We ran vdW-DF-cx on Al2B5N5As2 (R3m, rhombohedral) and found that its electronic density of states near the Fermi level (within about 0.4 eV) is 0.096 states/eV per atom.

We ran r²SCAN on a neutral Ag vacancy (4-fold site) in Sr2MgAg3Bi4 (P-4m2) (30-atom cell) and found that its electronic density of states near the Fermi level (within about 0.4 eV) is 0.164 states/eV per atom.

We ran MGGAC on sudovikovite (PtSe2) and found that its electronic density of states near the Fermi level (within about 0.4 eV) is 0.127 states/eV per atom.

When the point defect Sn_V in V3Cr4 (R-3, rhombohedral) (1/12 substitution) is calculated with r²SCAN, the electronic density of states near the Fermi level (within about 0.4 eV) is 0.886 states/eV per atom.

We ran r²SCAN on the point defect Ti_Ni (site 1 of 2) in La4Ni3O8 (I4/mmm, tetragonal) (1/6 substitution) and found that its electronic density of states near the Fermi level (within about 0.4 eV) is 0.123 states/eV per atom, its spin polarisation in the vicinity of the Fermi level is 1.58 %, its total magnetic moment per cell is 5.772 μB and its largest local spin magnetic moment μ_spin is 1.140 μB.

We ran r²SCAN on LaAg2Al2 (I4/mmm) and found that its electronic density of states near the Fermi level (within about 0.4 eV) is 0.580 states/eV per atom.

We ran vdW-DF2 on the point defect N_O (6-fold site) in BaPbTa2O6 (Cmmm, orthorhombic) (1/18 substitution) and found that its electronic density of states near the Fermi level (within about 0.4 eV) is 0.363 states/eV per atom.

We ran r²SCAN+SOC on the point defect Au_Cu in HfCu2 (P6/mmm, hexagonal) (1/24 substitution) and found that its electronic density of states near the Fermi level (within about 0.4 eV) is 0.519 states/eV per atom.

When the point defect V_Bi^{0} in PtPdAuBi (F-43m, cubic) (32-atom host supercell) is calculated with HSE (remark: doubtful), the electronic density of states near the Fermi level (within about 0.4 eV) is 0.334 states/eV per atom.

We ran r²SCAN+D3(BJ) on a neutral Rh interstitial in La2YRh4Sb3 (P-4m2) (30-atom cell) and found that its electronic density of states near the Fermi level (within about 0.4 eV) is 0.635 states/eV per atom.

When PuCl3 (P6_3/m, hexagonal) is calculated with r²SCAN (remark: doubtful), the electronic density of states near the Fermi level (within about 0.4 eV) is 0.781 states/eV per atom and the spin polarisation in the vicinity of the Fermi level is 100 %.

We ran LDA on ZrSnSSe3 (P1, triclinic) and found that its electronic density of states near the Fermi level (within about 0.4 eV) is 0.337 states/eV per atom.

When the point defect v_V^{0} in V2SnO6 (P-31m, trigonal) (27-atom host supercell) is calculated with r²SCAN+rVV10, the electronic density of states near the Fermi level (within about 0.4 eV) is 0.241 states/eV per atom, the spin polarisation in the vicinity of the Fermi level is 66.60 %, the total magnetic moment per cell is 1.005 μB and the largest local spin magnetic moment μ_spin is 0.446 μB.

We ran HSE on Ba3Pd7In2 (C2/m, monoclinic) and found that its electronic density of states near the Fermi level (within about 0.4 eV) is 0.358 states/eV per atom.

When NiCu2Zn3 (P-3m1, trigonal) is calculated with HSE12s, the electronic density of states near the Fermi level (within about 0.4 eV) is 0.256 states/eV per atom.

When La2Ni2GeAs (P-6m2, hexagonal) is calculated with r²SCAN, the electronic density of states near the Fermi level (within about 0.4 eV) is 0.651 states/eV per atom.

When Pd substituting for In in rock-salt InAs (Fm-3m) (1 in 16) is calculated with HSE, the electronic density of states near the Fermi level (within about 0.4 eV) is 0.427 states/eV per atom.

We ran rVV10 on the point defect Zn_Au in Ni4AuIn (F-43m, cubic) (1/4 substitution) (remark: not the ground state; doubtful) and found that its electronic density of states near the Fermi level (within about 0.4 eV) is 1.155 states/eV per atom.

When the point defect La_Ca in Ba2CaMg3 (P4/mmm, tetragonal) (1/4 substitution) is calculated with r²SCAN, the electronic density of states near the Fermi level (within about 0.4 eV) is 0.903 states/eV per atom.

When the point defect Fe_Ni in PtPd4Ni4 (I4/mmm, tetragonal) (1/12 substitution) is calculated with r²SCAN+rVV10, the electronic density of states near the Fermi level (within about 0.4 eV) is 0.947 states/eV per atom, the spin polarisation in the vicinity of the Fermi level is -69.20 %, the total magnetic moment per cell is 18.58 μB and the largest local spin magnetic moment μ_spin is 3.453 μB.

When the point defect Nb_Ti in hexagonal TiB2 (doped with 6.25% niobium) is calculated with GGA-PBEsol, the electronic density of states near the Fermi level (within about 0.4 eV) is 0.159 states/eV per atom.

When the point defect Si_Cu in orthorhombic Cu2GeSe3 (1/10 substitution) is calculated with r²SCAN+D3(BJ)+SOC (remark: doubtful: the average over energy may be far from the value at the Fermi level itself, and can even change the other way), the electronic density of states near the Fermi level (within about 0.4 eV) is 0.176 states/eV per atom.

When Ni substituting for Ir in TiIrCoAl (P4mm) (1 in 8) is calculated with HSE, the electronic density of states near the Fermi level (within about 0.4 eV) is 0.357 states/eV per atom.

When the point defect N_i^{0} in Zr4AlAs (P4/mcc, tetragonal) (24-atom host supercell) is calculated with GGA-PBEsol, the electronic density of states near the Fermi level (within about 0.4 eV) is 0.680 states/eV per atom.

We ran r²SCAN+rVV10 on Co8Al7W (Fd-3m, cubic) (pair in the far arrangement) and found that its electronic density of states near the Fermi level (within about 0.4 eV) is 0.444 states/eV per atom, its spin polarisation in the vicinity of the Fermi level is 43.99 %, its total magnetic moment per cell is 6.981 μB and its largest local spin magnetic moment μ_spin is 0.702 μB.

We ran HSE on the point defect Mo_Ti in TiRu2NiAl2 (P4mm, tetragonal) (1/4 substitution) and found that its electronic density of states near the Fermi level (within about 0.4 eV) is 0.306 states/eV per atom.

We ran GGA-PBEsol on the point defect Al_Ni^{0} in Ti2NiAl (I4/mmm, tetragonal) (32-atom host supercell) (remark: doubtful: it relaxed to a cell whose proportions differ from the given one's by over 8%) and found that its electronic density of states near the Fermi level (within about 0.4 eV) is 1.044 states/eV per atom.

We ran SOGGA on Ru3Rh2CoAl6 (C2/m) (remark: doubtful: the average over energy may be far from the value at the Fermi level itself, and can even change the other way) and found that its electronic density of states near the Fermi level (within about 0.4 eV) is 0.505 states/eV per atom.

We ran r²SCAN on TaNi14Ga (P4/mmm) and found that its electronic density of states near the Fermi level (within about 0.4 eV) is 0.956 states/eV per atom, its spin polarisation in the vicinity of the Fermi level is -65.61 % and its largest local spin magnetic moment μ_spin is 0.982 μB.

We ran HSE on the point defect Al_Ni in Ti2NiB2 (P4/mbm, tetragonal) (1/8 substitution) and found that its electronic density of states near the Fermi level (within about 0.4 eV) is 0.320 states/eV per atom.

When the point defect Au_Ti in Ti3AlC (C2/m, monoclinic) (1/21 substitution) is calculated with vdW-DF-cx, the electronic density of states near the Fermi level (within about 0.4 eV) is 0.695 states/eV per atom.

We ran r²SCAN on the point defect Sn_i^{0} in Mg14NiSn (Amm2, orthorhombic) (32-atom host supercell) and found that its electronic density of states near the Fermi level (within about 0.4 eV) is 0.378 states/eV per atom.